Formula  Space group  Theory  Remark  Formation energy per atom [eV per atom]
SrLaAgS2Te  Cmcm, No. 63  r²SCAN  -  -1.7
Hf4AuZnN2  P-6m2, No. 187  BEEF-vdW  doubtful: it includes the strain energy of another functional's geometry  -1.0
Au3InBiSb  Amm2, No. 38  GAM  doubtful: it includes the strain energy of another functional's geometry  0.1
NiBiTe  P3m1, No. 156  r2SCAN+rVV10  doubtful: it includes the strain energy of another functional's geometry  -0.2
In2GaTe3  I4/mmm  SCAN+rVV10  doubtful: it includes the strain energy of another functional's geometry  -0.3
monoclinic Cu2SiS3  Cc, No. 9  PBEsol  -  -0.5
NbNiAl2  P4/mmm  r²SCAN  -  -0.5
IrCoRhAl4  Amm2, No. 38  OFR2  -  -0.8
ordered Hg0.75Zn0.25Te  R3m, No. 160  PBEsol+D3  doubtful: it includes the strain energy of another functional's geometry  -0.1
Cu4MoSO10  Cm, No. 8  PBEsol  -  -1.1
Sn2Ge6SeS3Te4  Pm, No. 6  PET-OMat-S (machine-learned potential)  -  -0.2
Zr2NiPt  Pmc21, No. 26  HSE06  -  -0.8
Co2Ag3Cu  P3m1  r²SCAN  -  0.3
La3CoAl3Si2  P-62m, No. 189  LDA  doubtful: it includes the strain energy of another functional's geometry  -0.6
Co4Se4BrCl3  P1, No. 1  SCAN+rVV10  doubtful: it includes the strain energy of another functional's geometry  -0.7
Sc3BiTe2  Immm, No. 71  r²SCAN  -  -1.2
InGa3Al2AsSb5  P1, No. 1  PBEsol  -  -0.1
CaSnO3  Cmcm  r2SCAN+D3(BJ)-ATM  -  -2.5
ordered Cs0.5Li2.5Bi  P3m1, No. 156  r²SCAN  -  -0.6
Ti4NbCN4  I4/mmm, No. 139  HSE06  doubtful: it includes the strain energy of another functional's geometry  -1.6
La2Sc2Ge2N  I4/mmm, No. 139  HSE06  doubtful: it includes the strain energy of another functional's geometry  -1.3
La2WN4  Fddd, No. 70  PBEsol  -  -1.3
NaHgSe  C2/m  r²SCAN  -  -0.7
Si2GeN4  P21/m, No. 11  rev-vdW-DF2  doubtful: it includes the strain energy of another functional's geometry  -0.8